Simulation summary

## SnSiO₄ (Cmmm), (010) surface plane, 13.0-Å-thick slab
PET-MAD-S 1.6 (machine-learned potential) results
surface energy: 1.4 J m-2

## HfNbC₂ (Pmmn)
SevenNet-l3i5 (machine-learned potential) results
lowest Γ-point phonon frequency excluding acoustic modes (imaginary reported as negative): 82.51 cm^-1

## Mg₅S₄Se (R3m), (112̄0) surface plane, 6.0-Å-thick slab
GGA-PBEsol results
average nearest-neighbor distance: 2.400 angstrom
film thickness measured between the outermost atomic centers: 4.535 angstrom
shortest interatomic distance d_min: 2.362 angstrom

## Bi₂Sb₄Te₉ (Cm)
r2SCAN+D3(BJ) results
average interlayer spacing: 10.38 angstrom